compound  symmetry  system  theory  remark  result
diamond cubic Si  Fd-3m  Sn on Si's site next to interstitial H, charge +1, Cs symmetry, local vibrational mode: the highest of 2, mainly a stretch of Si-H  DFT (r2SCAN)  rough, as the stretch pulls hard on its neighbours  harm. freq. 2157 cm⁻¹; harmonic vibrational frequency (64-site supercell, single k-point) 2096 cm⁻¹; harmonic wavenumber with deuterium substituted for the hydrogen atom of the defect 1537 cm⁻¹
hydroxyl-covered monoclinic HfO₂(1̄11) with OH densities of 2.3 nm⁻² (terminal) and 2.3 nm⁻² (bridging)  -  O atom (in C4H10O3P; bonded to P, and to Hf of the surface; one of 2 alike) of reacted BuPO3H2 (split into C4H10O3P (on Hf) and H (on O)), adsorbate coverage of 0.76 per nm²  r2SCAN ΔSCF on r2SCAN+rVV10 geometries  not checked against measurements; other products may be lower  core-level O 1s binding-energy shift (relative to O bonded to P in gaseous BuPO3H2) -0.38 eV; initial-state part of the O 1s shift (relative to O bonded to P in gaseous BuPO3H2) 1.12 eV; final-state (screening) part of the O 1s shift (relative to O bonded to P in gaseous BuPO3H2) -1.50 eV
aqueous [SiF6]²⁻  -  octahedral, singlet  ωB97M-V/SMD//B3LYP-D4 with no outer waters  -  HOMO energy level (E_HOMO) -11.339 eV; orbital energy of the possibly diffuse LUMO 1.099 eV; ΔG_solv (implicit solvent) -881.3 kJ mol⁻¹; dipole moment (origin at the center of mass) 0.00 D
Sr2Cu2O5  Pbam  r2SCAN structure, axes c < a < b  PBEsol + Boltzmann transport with a constant mean free path  not checked against measurements; it has a gap, or nearly one, in some functional, so may be no metal  three-axis average of the transverse orbital MR at a field-mean free path product of 100 T nm 0.81 %; three-axis average of the transverse orbital MR at a field-mean free path product of 1000 T nm 37 %; three-axis-averaged longitudinal orbital magnetoresistance at Bλ = 100 T·nm 0.25 %; three-axis-averaged longitudinal orbital magnetoresistance at Bλ = 1000 T·nm 6.1 %
interstitial B solute at the [001] Σ5 (210) symmetric tilt grain boundary in L1₂-structured Al₃Sc  -  1 solute atom per 1.12 nm²  DFT (r2SCAN)  not checked against measurements  lowest segregation energy relative to an interstitial site in bulk Al₃Sc (negative = favored) -0.89 eV
reaction MoHCp(CO)3(g) → Mo(s) + 1/2 C2H4(g) + 2 C2H2(g) + 3 CO(g)  -  -  CCSD(T) with measured sublimation enthalpies  -  heat of reaction at 298 K (ΔH) 4.97 eV
gas-phase insertion Si(CH3)3(N(CH3)2) + SiF2 → CH3N(CH3)Si(CH3)2SiF2CH3  -  -  ωB97X-D3(BJ)  -  Hirshfeld charge on the less positive Si at the reaction site in the product 0.32 e; Hirshfeld charge on the more positive Si at the reaction site in the product 0.40 e
clean Ru(0001)  -  tricarbonyl(trimethylenemethane)ruthenium adsorbed on a full inhibitor layer of trimethylamine (bound by NMe3 → C3H8N* + ½ H2; 3.2 per nm²), less one molecule per cell,, 1.57 nm² of surface per supercell  optB88-vdW//r2SCAN+rVV10  not checked against measurements; it binds more strongly between the inhibitors  molecular adsorption energy (negative if bound) -0.89 eV